First-principles data

DFT (r2SCAN) run on Ir2Co3 (I4/mmm), Ni on the Ir site, on 1 of 10 sublattice sites finished: density of states within about 0.4 eV of the Fermi level = 1.080 states/eV per atom, spin polarisation near the Fermi level = -42.34 %, net spin moment of the cell = 32.35 μB, largest spin moment on one atom = 2.045 μB
HSE12s run on BaPt3 (C2/m), Ca on the Ba site (20-fold site), on 1 of 9 sublattice sites finished: density of states within about 0.4 eV of the Fermi level = 0.445 states/eV per atom
DFT-PBEsol run on GdNi2O4 (I41/a), neutral O-site vacancy, 28 atoms per supercell finished: density of states within about 0.4 eV of the Fermi level = 0.664 states/eV per atom, spin polarisation near the Fermi level = -28.84 %, net spin moment of the cell = 31.26 μB, largest spin moment on one atom = 6.868 μB
optB88-vdW run on Ge3Sb2SeTe5 (Cm), neutral interstitial Cu atom, 33 atoms per supercell finished: density of states within about 0.4 eV of the Fermi level = 0.378 states/eV per atom
DFT (r2SCAN) run on Y8C3NSe4 (R-3m), Zr on the Y site (next to 2 C and 1 N), 12.5% Zr substitution finished: density of states within about 0.4 eV of the Fermi level = 0.252 states/eV per atom
HISS run on MgRuRhSi (F-43m) finished: density of states within about 0.4 eV of the Fermi level = 0.198 states/eV per atom
hybrid DFT (HSE06) run on La2Au4Al3Si (P-4m2), Pt on the Au site (site 1 of 3), on 1 of 16 sublattice sites finished: density of states within about 0.4 eV of the Fermi level = 0.408 states/eV per atom
DFT (r2SCAN) run on YPd7Si2 (I4/mmm), neutral H interstitial, 30-atom cell finished: density of states within about 0.4 eV of the Fermi level = 0.269 states/eV per atom
DFT-PBEsol run on Ca2La4As3N2 (I4/mmm), neutral La-site vacancy, 33 atoms per supercell finished: density of states within about 0.4 eV of the Fermi level = 0.139 states/eV per atom
hybrid DFT (HSE06) run on Sc9ZrAl2 (P4/mmm) finished: density of states within about 0.4 eV of the Fermi level = 0.941 states/eV per atom
DFT (r2SCAN) run on Pd9Au2Ag (P4/mmm), In substituting for Au, 25% In finished: density of states within about 0.4 eV of the Fermi level = 0.958 states/eV per atom
optB88-vdW run on MgRuIrGe (F-43m), Ca on the Mg site, on 1 of 8 sublattice sites finished: density of states within about 0.4 eV of the Fermi level = 0.463 states/eV per atom
r2SCAN+rVV10 run on V4GaC3 (P63/mmc) finished: density of states within about 0.4 eV of the Fermi level = 0.406 states/eV per atom
mBEEF run on NiAu3 (I4/mmm) finished: density of states within about 0.4 eV of the Fermi level = 0.706 states/eV per atom
DFT (r2SCAN) run on Ca2Zn4AlGe3 (P-4m2), Ni on the Zn site (site 3 of 3), on 1 of 16 sublattice sites finished: density of states within about 0.4 eV of the Fermi level = 0.197 states/eV per atom
hybrid DFT (HSE06) run on Ca6ZnGa (I4/mmm), neutral Zn-site vacancy, 32 atoms per supercell finished: density of states within about 0.4 eV of the Fermi level = 0.652 states/eV per atom
hybrid DFT (HSE06) run on La2Ag2Sn3 (P21/m) finished: density of states within about 0.4 eV of the Fermi level = 0.243 states/eV per atom
TM run on AgZnGa (P3m1) (remark: doubtful) finished: density of states within about 0.4 eV of the Fermi level = 0.344 states/eV per atom
DFT (r2SCAN) run on Sr2Rh4NiSb3 (C222), Ag on the Rh site (site 2 of 3), on 1 of 12 sublattice sites finished: density of states within about 0.4 eV of the Fermi level = 0.707 states/eV per atom, spin polarisation near the Fermi level = -13.45 %, net spin moment of the cell = 3.532 μB, largest spin moment on one atom = 0.872 μB
EV93 run on MnFeGe (P-62m), neutral Ge vacancy (next to 6 Fe and 3 Mn), 27-atom cell finished: density of states within about 0.4 eV of the Fermi level = 0.729 states/eV per atom, spin polarisation near the Fermi level = -33.48 %, net spin moment of the cell = 45.66 μB, largest spin moment on one atom = 3.039 μB
hybrid DFT (HSE06) run on YAu2Si2 (I4/mmm), Al on the Si site, on 1 of 10 sublattice sites finished: density of states within about 0.4 eV of the Fermi level = 0.223 states/eV per atom
r2SCAN+rVV10 run on Fe3Ge (Fm-3m), Mn substituting for Ge, 1 in 8 finished: density of states within about 0.4 eV of the Fermi level = 0.755 states/eV per atom, spin polarisation near the Fermi level = -46.19 %, net spin moment of the cell = 60.76 μB, largest spin moment on one atom = 3.151 μB
hybrid DFT (HSE06) run on orthorhombic molybdenum hemicarbide finished: density of states within about 0.4 eV of the Fermi level = 0.426 states/eV per atom
hybrid DFT (HSE06) run on Ba2Ag3Al4Sn (C222), In substituting for Al (site 3 of 3), 1 in 12 finished: density of states within about 0.4 eV of the Fermi level = 0.424 states/eV per atom
SOGGA run on Mo2IrRh5 (Amm2) finished: density of states within about 0.4 eV of the Fermi level = 0.775 states/eV per atom
DFT (r2SCAN) run on HfZr2PtAu2Al3 (Amm2) finished: density of states within about 0.4 eV of the Fermi level = 0.365 states/eV per atom
DFT (r2SCAN) run on MgYCu4 (F-43m) finished: density of states within about 0.4 eV of the Fermi level = 0.430 states/eV per atom
DFT (r2SCAN) run on Sn3SbBi3 (P-1), Al substituting for Sn (site 2 of 3), 8.33% Al finished: density of states within about 0.4 eV of the Fermi level = 0.491 states/eV per atom
AM05 run on TaNb2WCo8 (P3m1), neutral Nb-site vacancy (next to 12 Co, 1 Nb and 3 Ta), 36 atoms per supercell finished: density of states within about 0.4 eV of the Fermi level = 1.471 states/eV per atom, spin polarisation near the Fermi level = -10.71 %, net spin moment of the cell = 14.52 μB, largest spin moment on one atom = 0.860 μB
hybrid DFT (HSE06) run on CaPt3Cu2 (P6/mmm) finished: density of states within about 0.4 eV of the Fermi level = 0.318 states/eV per atom
hybrid DFT (HSE06) run on Nb3In (Pm-3n), Re substituting for Nb, 1 in 24 finished: density of states within about 0.4 eV of the Fermi level = 0.991 states/eV per atom
DFT (r2SCAN) run on HfCoNiSi3 (R3m), Au on the Ni site, on 1 of 4 sublattice sites finished: density of states within about 0.4 eV of the Fermi level = 0.352 states/eV per atom